First-principles data

1. beta-Nb2C (space group P-31m), N substituting for C (site 2 of 2), 1 in 9: r²SCAN ΔE_sub -1.44 eV
2. CuAl2-type Ta2Ni (space group I4/mcm), V substituting for Ni, 1 in 8: r²SCAN+rVV10 ΔE_sub 1.54 eV
3. Ag2Al2Cu (space group R3m, rhombohedral), substitutional palladium on the copper site (Pd_Cu), 1 of 7 replaced: HSE (remark: doubtful: it includes the strain energy of another functional's geometry) ΔE_sub -1.35 eV
4. Ba2Cd2Sb3 (space group C2/m, monoclinic), substitutional zinc on the cadmium site (Zn_Cd) (site 1 of 2), 1 of 8 replaced: PET-MAD-S 1.6 (machine-learned potential) ΔE_sub 0.24 eV